Computed values

Within PBEsol, antipolar Pbca-ZrO2 with 6.25% of the host cations replaced by indium and 1.56% of the oxygen sites left vacant to compensate (clamped to the polar phase's (001) plane at +2% biaxial strain, in its own lowest orientation, one quasi-random Zr30In2O63 cell) (remark: not checked against measurements) is found to have an energy difference from the polar Pca2_1 film, E − E_film(Pca2_1) of -17.3 meV per formula unit.